V<sub>5</sub>S<sub>6</sub> (P-31c) by GGA-PBEsol => crystal density 4.891 g/cc, mean nearest-neighbour distance 2.330 Å, unit-cell edge length a 5.419 Å, unit-cell parameter c 11.94 Å, mean V-site bond distance (CN = 6) 2.355 Å
Ba4Pt (Pm-3m), +1.5% biaxial strain in the (001) plane by r²SCAN => crystal density 4.673 g/cc, mean nearest-neighbour distance 3.462 Å, shortest bond length from Pt to its first coordination sphere 3.157 Å, distance from Pt to its farthest first-shell neighbor 3.236 Å, lattice strain perpendicular to the (001) planes -0.951 %
HfSe2 (R-3m) by r²SCAN+D3(BJ) => crystal density 7.353 g/cc, mean nearest-neighbour distance 2.662 Å, unit-cell edge length a 3.746 Å, unit-cell parameter c 56.28 Å, mean Hf-site bond distance (CN = 6) 2.663 Å [lab value: HfSe2 (P-3m1): density = 7.46 g/cm³]
K<sub>2</sub>VBr<sub>6</sub> (Fm-3m), alternating spin-up and spin-down (001) planes by GGA-PBEsol => crystal density 3.845 g/cc, mean nearest-neighbour distance 2.715 Å
Ru<sub>2</sub>CoAl<sub>4</sub> (P4/mmm) by r²SCAN => crystal density 6.230 g/cc, mean nearest-neighbour distance 2.517 Å, unit-cell edge length a 4.126 Å, unit-cell parameter c 5.778 Å, mean Ru-site bond distance (CN = 8) 2.518 Å
Ge<sub>3</sub>NbO<sub>8</sub> (Cmmm) by GGA-PBEsol => crystal density 6.375 g/cc, mean nearest-neighbour distance 1.987 Å, unit-cell edge length a 7.579 Å, unit-cell parameter c 3.085 Å, mean Ge-site bond distance (CN = 8) 2.109 Å
Ca4Rh2Au2CN (I4/mmm) by r²SCAN => crystal density 6.765 g/cc, mean nearest-neighbour distance 2.364 Å, unit-cell edge length a 7.115 Å, unit-cell parameter c 7.624 Å, mean Ca-site bond distance (CN = 2) 2.515 Å
Pd<sub>8</sub>CoCuIn<sub>6</sub> (I4/mmm) by r²SCAN => crystal density 10.49 g/cc, mean nearest-neighbour distance 2.757 Å, unit-cell edge length a 4.579 Å, unit-cell parameter c 25.11 Å, mean Co-site bond distance (CN = 14) 2.874 Å
AgSbTe<sub>2</sub> (silver antimony ditelluride) (Cmmm) by GGA-PBEsol => crystal density 7.539 g/cc, mean nearest-neighbour distance 2.934 Å, unit-cell edge length a 5.975 Å, b-axis lattice constant 8.370 Å, unit-cell parameter c 4.271 Å, minimum nearest-neighbour distance for Ag 2.917 Å [lab value: AgSbTe2 (Fm-3m): density = 7.12 g/cm³ (composition may be Ag19Sb29Te52)]
NiAgIr3 (Cm) by GGA-PBEsol => crystal density 17.80 g/cc, mean nearest-neighbour distance 2.614 Å, unit-cell edge length a 8.956 Å, b-axis lattice constant 2.713 Å, unit-cell parameter c 6.610 Å, conventional unit-cell parameter β 120.3 deg
SrLi2Y3S6 (C2/m) by r²SCAN => crystal density 3.528 g/cc, mean nearest-neighbour distance 2.745 Å, unit-cell edge length a 6.812 Å, b-axis lattice constant 11.80 Å, unit-cell parameter c 6.947 Å, conventional unit-cell parameter β 109.1 deg
NbW<sub>3</sub>SSe<sub>7</sub> (Cm) by r²SCAN+D3(BJ) => crystal density 8.290 g/cc, mean nearest-neighbour distance 2.505 Å, unit-cell edge length a 26.40 Å, b-axis lattice constant 3.322 Å, unit-cell parameter c 5.752 Å, conventional unit-cell parameter β 102.5 deg